crystal; space group; case; functional; result
ScInN2; P3m1; +3.6% biaxial strain in the (0001) plane, other dimensions held; PBE; "strain energy 35.77 meV atom⁻¹; average in-plane stress (tensile positive) 9.789 GPa"
Sr2RuNbO6; I4/m; -1% uniaxial strain parallel to [110]; MACE-MPA-0 (machine-learned potential); "strain energy 0.704 meV atom⁻¹; uniaxial stress (+ tensile, − compressive) -1.757 GPa"